| Compound | Space group | Functional | Ca quadrupolar coupling constant CQ (absolute value) [MHz] | Highest-frequency Ca NQR line [MHz] | Electric field gradient Vzz at Ga [×10²¹ V/m²] | Asymmetry parameter η of the Ga EFG tensor | Ga quadrupolar coupling constant CQ (absolute value) [MHz] | Highest-frequency Ga NQR line [MHz] |
|---|---|---|---|---|---|---|---|---|
| CaGaGeNSr | P21/m, #11 | r2SCAN | 1.52 | 0.306 | 17.1 | 0.37 | 70.8 | 36.2 |